Simulation summary

Compound & Symmetry & Functional & Result \\
\hline
SrLaSi2 & Cmcm & DFT (r2SCAN) & elastic constant (C11) 105 GPa; elastic constant (C12) 27.2 GPa; elastic constant (C13) 43.7 GPa; elastic constant (C22) 67.9 GPa; elastic constant (C23) 9.5 GPa; elastic constant (C33) 128 GPa \\
Ru$_2$Ba$_6$ON$_6$ & R-3, no. 148 & DFT (r2SCAN) & states at the Fermi level per eV per atom of its element (Ba 5d) 0.12; states at the Fermi level per eV per atom of its element (Ru 4d) 0.94; states at the Fermi level per eV per atom of its element (O 2p) 0.028; states at the Fermi level per eV per atom of its element (N 2p) 0.33 \\
AgCu$_2$Mg$_8$ & C2/m, no. 12 & DFT (r2SCAN) & interband ε2 (0.5 eV) 74; interband ε2 (0.75 eV) 41; interband ε2 (1 eV) 43; interband ε2 (1.25 eV) 52; interband ε2 (1.5 eV) 41; interband ε2 (2 eV) 20 \\
vacancy-ordered double perovskite PtK$_2$Br$_6$ & - & r²SCAN+rVV10 & mean Bader basin volume (K) 22.4 Å³; mean Bader basin volume (Pt) 15.9 Å³; mean Bader basin volume (Br) 34.5 Å³ \\
NaMoO$_6$I & P2$_1$, no. 4 & DFT (r2SCAN) & nearest neighbours (Mo–O) 1.71 Å; nearest neighbours (I–O) 1.78 Å; nearest neighbours (Na–O) 2.22 Å \\
Ba$_4$P$_2$Se & I4$_1$/amd, no. 141 & r²SCAN+rVV10 & elastic constant (C11) 46.1 GPa; elastic constant (C12) 42.3 GPa; elastic constant (C13) 10.5 GPa; elastic constant (C33) 23.8 GPa; elastic constant (C44) 9.6 GPa; elastic constant (C66) 11.8 GPa \\
Pd$_6$NbTa & Pmm2, no. 25 & DFT (r2SCAN) & shear modulus 74.5 GPa; Young's modulus 201 GPa; Poisson ratio 0.35; density 12.4 g/cm³; hydrostatic bulk modulus 220 GPa; universal anisotropy index 0.69 \\
C$_{20}$H$_{12}$Cl$_2$N$_2$ & P-1, no. 2 & r²SCAN+rVV10 & electron mass (at 10° from a) 7.7 m_e \\
Sc2Zr2BiSb & I4mm & DFT (r2SCAN) & theoretical band gap with spin-orbit coupling 0.00 eV \\
VMn$_3$S$_6$ & R3, no. 146 & DFT (r2SCAN) & states at the Fermi level 0.31 per eV per atom \\
NdRu4Sb12 & Im-3 & DFT (r2SCAN) & interband ε2 (0.5 eV) 11; interband ε2 (0.75 eV) 3.5; interband ε2 (1 eV) 8.0; interband ε2 (1.25 eV) 24; interband ε2 (1.5 eV) 17; interband ε2 (2 eV) 19 \\
NiMgCaGe$_2$ & I-4m2, no. 119 & DFT (r2SCAN) & quadrupole coupling size (Mg) 0.948 MHz; highest NQR line (Mg) 0.284 MHz; field gradient Vzz (Ni) 2.07 ×10²¹ V/m²; field gradient's asymmetry (Ni) 0.00; quadrupole coupling size (Ni) 8.10 MHz; highest NQR line (Ni) 4.05 MHz \\
InZr$_4$C$_3$ & P6$_3$/mmc, no. 194 & DFT (r2SCAN) & mean interband ε2 from 800 to 2500 nm 24 \\
C$_8$H$_{20}$F$_6$N$_4$O$_6$PRh$_2$ & P-1, no. 2 & r²SCAN+rVV10 & theoretical least direct gap 0.70 eV \\
HfNiRhAl & F-43m & DFT (r2SCAN) & mean Bader charge (Hf) 1.65 e; mean Bader charge (Ni) -0.94 e; mean Bader charge (Rh) -2.17 e; mean Bader charge (Al) 1.46 e \\
LiMnF$_4$·H$_2$O & Pnma, no. 62 & r²SCAN+U & gap slope with pressure -61.5 meV/GPa; theoretical gap slope with log volume 2.87 eV; theoretical least direct gap slope with log volume 2.82 eV; log moment slope with log volume 0.05; hydrostatic bulk modulus 46.7 GPa \\